When a substitutional Se impurity in cubic diamond (C) (charge +1, spin 1/2, about Cs symmetry, nucleus: Se with 4 C at 1.79 to 1.84 Å, part of the defect and with the most spin) is calculated with HSE06 (remark: the isotropic part lacks core polarization; in a test radical the isotropic part was over 25% off the all-electron value), the isotropic ⁷⁷Se hyperfine coupling a is 1547 MHz and the axial ⁷⁷Se hyperfine coupling b (A∥ = a + 2b) is 151 MHz.